Simulation summary

Th2SiP in R-3m was studied in DFT (r2SCAN), where its magnetic moment per atom equals 0.00 Bohr magnetons per atom.
Cs2InTe2Se2 in P-4m2 was studied in r²SCAN+rVV10, for the best-conducting or the mean polarisation, where its energy ħω_pl of the lowest plasma resonance (highest-conductivity or mean polarisation) equals 2.51 eV.
tetragonal Rh5RuSc2C in #107 was studied in r²SCAN+rVV10, where its mean atomic volume equals 13.8 A^3/atom.
Within r²SCAN, averaged at 300 K, CaGe3HCl5 in P3m1 is found to have an average effective mass of holes of 0.48 mₑ.